Calculated properties

Crystal & Case & Functional & Remark & Relaxation energy in charge state 0, from the equilibrium geometry of charge state -1 [eV] & Huang–Rhys S of the final charge state 0 after a vertical transition at the geometry of charge state -1 & Energy of the effective phonon mode at charge 0, 1D configuration coordinate for the 0/-1 transition [meV] & Relaxation energy in charge state -1, from the equilibrium geometry of charge state 0 [eV] & Huang–Rhys S of the final charge state -1 after a vertical transition at the geometry of charge state 0 & Energy of the effective phonon mode at charge -1, 1D configuration coordinate for the 0/-1 transition [meV] \\
\hline
Si (silicon) & complex formed by Au on a lattice site and O in an interstitial position, total magnetic moment 1 μB for q = 0 and 0 μB for q = -1 & DD-r2SCAN & such values missed their lab check & 0.12 & 6.6 & 19 & 0.12 & 6.5 & 18 \\